First-principles data

Compound  Space group  Functional  Remark  Near-Fermi-level density of states (DOS, window half-width ≈ 0.2 eV) [states/eV per atom]
NbRuPtTi  #99  DFT-PBEsol  doubtful  0.483